Computed values

Within RPA@PBEsol//r2SCAN+rVV10, AlCl₃ adsorbed on bare α-quartz SiO₂(0001) with siloxane-bridge termination (adsorbed without dissociation, 0.70/nm²) (remark: not checked against measurements; counts from the monomer, though the vapour can be largely dimers) is found to have an energy of adsorption, negative when adsorption is favorable of -0.55 eV.
NH₃/Si(110):H, with each top-layer Si bonded to a single H (adsorbed without dissociation, 0.80/nm²) was studied in CCSD(T)-corrected RPA+rSE//r2SCAN+rVV10 (remark: not checked against measurements), where its energy of adsorption, negative when adsorption is favorable equals -0.15 eV.